DFT results

[LDA] chalcopyrite AgInSe2 (space group I-42d), (110) surface, 8.8 Å film: conduction band minimum below the vacuum level = 4.66 eV
[PBE] rhombohedral MgCNi3 (space group R-3m, No. 166), nitrogen incorporated on the carbon sublattice, 1 out of 7: a-axis lattice constant = 5.398 Å, lattice parameter c = 6.619 Å, mean dopant–neighbour distance over the 6 closest atoms = 1.912 Å, ΔV/V (per-atom volumes) = -0.012 %
[RPBE+D3] tetragonal CaBe2Ge2(100) slab (space group P4/nmm, No. 129), 5.9 Å thick film (remark: doubtful: it includes the strain energy of another functional's geometry): surface energy = 1.14 J/m2
[r2SCAN] rhombohedral La3YZr4O14 (space group R-3m, No. 166): volume = 14.1 Å^3/atom